Compound	Space group	System	Method	Remark	Result
ordered CdS0.5Se0.5	P3m1	-1.5% biaxial strain in the (0001) plane	GGA-PBEsol	without LO-TO splitting	highest phonon wavenumber at q = 0 (without LO–TO splitting) 270 cm^-1
InO3Sc	R-3c	-	GGA-PBEsol	-	average volume per atom 12.2 A^3/atom
Ni3Si8V	Cmmm	-	PET-OMat-S (machine-learned potential)	-	enthalpy of formation -0.24 eV atom⁻¹
ordered Sn0.2Si0.8C	R3m	-1.5% biaxial strain in the (10-10) plane	GFN1-xTB (tight binding)	-	direction-averaged hole mass m_h (harmonic mean) 1.195 m_e; strain-induced change in total energy 7.243 meV atom⁻¹; half-trace of the in-plane stress tensor (compression negative) -6.776 GPa
Co3Fe3S8	R-3m	+3% biaxial strain in the (0001) plane	DFT-LDA	-	density of states within about 0.4 eV of the Fermi energy 0.950 states/eV per atom; spin polarisation of the electronic states near the Fermi level -33.07 %; largest on-site spin moment 1.453 Bohr magnetons
NaOSbSe	R3m	-	WC	-	calculated E_g 1.34 eV
CdSnO2	P4mm	on the lattice of MgSnO2	DFT-LDA	doubtful	direction-averaged hole mass m_h (harmonic mean) 1.069 m_e
Cd2HgS2Se	P3m1	-0.8% biaxial strain in the (0001) plane	r²SCAN	-	strain-induced change in total energy 1.125 meV atom⁻¹; half-trace of the in-plane stress tensor (compression negative) -0.726 GPa
titanium(III) nitride	-	-1.2% uniaxial strain along [111]	SevenNet-0 (machine-learned potential)	without LO-TO splitting	highest phonon wavenumber at q = 0 (without LO–TO splitting) 501 cm^-1
SSn3Te2	P3m1	P3m1 order with 33% unlike pairs	GGA-PBE	-	energy relative to the P-3m1 ordering with 33% unlike pairs -0.030 meV atom⁻¹
ordered Cd0.75Zn0.25Se	Pm	+2.4% uniaxial strain along [100]	r²SCAN	-	lattice parameter a 7.131 Å; unit-cell parameter b 4.209 Å; lattice parameter c 7.335 Å; ρ_calc 5.418 g/cc; average nearest-neighbour interatomic distance 2.566 Å; shortest Zn nearest-neighbour distance 2.472 Å
F2N2PbSi	Cmmm	-	DFT-LDA	doubtful: it includes the strain energy of another functional's geometry	enthalpy of formation -1.03 eV atom⁻¹